Computed values

When La₆AuGa in I4/mmm, no. 139 is calculated with r²SCAN, the imaginary part of the interband dielectric function at 3 eV is 8.5 and the imaginary part of the interband dielectric function at 5 eV is 5.0.
When TiTa₅Sn₂ in P4̄m2, no. 115 is calculated with r²SCAN, the Sn 5p electron count per atom (filled states) is 3.0 and the E_F-referenced center of mass of the occupied Sn 5p partial DOS is -3.53 eV.
When Ga₃Ge in I4/mmm, no. 139 is calculated with r²SCAN, the reflectance dip wavelength is 670 nm and the dip reflectance is 86 %.
When Sc₃TiIn₄ in P4/mmm, no. 123 is calculated with r²SCAN, the perceptual lightness L* is 74, the CIE a* is 0.00, the CIELAB b* is -1 and the colour coordinate C* (CIELAB) is 1.
When the 151Eu Mössbauer effect in CsEuBrCl₂ in P4/mbm, no. 127 is calculated with r2SCAN+rVV10, the europium isomer shift referenced to EuF₃ is -13.5 mm/s, the Mössbauer quadrupole coupling of europium is 8.92 mm/s, the EFG V_zz (Eu) is 7.10 ×10²¹ V/m² and the η_Q(Eu) is 0.00.
When CsAc(HF₂)₂F₂ in C2/c, no. 15 is calculated with HSE, the theoretical electronic band gap is 8.71 eV.
When Li₄GeRuO₆ in C2, no. 5 is calculated with r²SCAN, the EFG V_zz (Ge) is 0.99 ×10²¹ V/m², the η_Q(Ge) is 0.80, the magnitude of C_Q(Ge) is 4.69 MHz, the highest nuclear quadrupole resonance frequency of germanium is 0.739 MHz, the EFG V_zz (Ru) is -19.5 ×10²¹ V/m² and the η_Q(Ru) is 0.05.
We ran r²SCAN on Hf₂Au₆Ga in C2/m, no. 12 and found that its Hf 5d electron count per atom (filled states) is 3.1, its E_F-referenced center of mass of the occupied Hf 5d partial DOS is -3.38 eV, its Au 5d electron count per atom (filled states) is 9.6, its E_F-referenced center of mass of the occupied Au 5d partial DOS is -5.35 eV, its Ga 4s electron count per atom (filled states) is 1.4 and its E_F-referenced center of mass of the occupied Ga 4s partial DOS is -6.77 eV.
When K₂AgBr₄ in P4/mmm, no. 123 is calculated with r2SCAN+rVV10, the electron density-of-states effective mass is 7.0 mₑ, the conduction-band effective DOS at 300 K is 4.7e+20 per cm³, the energy distance to the next-lowest conduction band with the same spin orientation is 3.05 eV, the m_h* is 1.7 mₑ, the DOS effective mass m*_DOS (holes) is 5.6 mₑ and the valence band effective density of states N_v at 300 K is 3.3e+20 per cm³.
When Cu₂CoF₆ in Cc, no. 9 is calculated with r2SCAN+U, the first-order pressure coefficient of the electronic gap is -29.0 meV/GPa, the theoretical band gap volume deformation potential is 1.45 eV, the theoretical dE_g^dir/d ln V is 1.40 eV, the slope of ln(magnetic moment) vs. ln(volume) is 0.05 and the K is 49.8 GPa.
When Pd₂PtAg₉ in P4/mmm, no. 123 is calculated with r²SCAN, the formation energy per atom is -0.05 eV/atom.
We ran r²SCAN on Pd₂PtSn₄ in R3̄m, no. 166 and found that its Sn 5p electron count per atom (filled states) is 2.5 and its E_F-referenced center of mass of the occupied Sn 5p partial DOS is -3.55 eV.
When CsLi2ErI6 in R-3 is calculated with r2SCAN+rVV10, the basal-plane hole effective mass is 1.2 mₑ.
When Ba₂SrNpS₆ in P2₁/c, no. 14 is calculated with r2SCAN+rVV10, the magnetization M is 0.00 μ_B/atom.
We ran r2SCAN+rVV10 on La4CBiTe in Cmcm and found that its DOS(E_F) (with SOC) is 0.59 per eV per atom.
When Cu(H2PO2)2 in P21/c is calculated with r2SCAN+rVV10, the paramagnetic Curie–Weiss temperature is 9.1 K.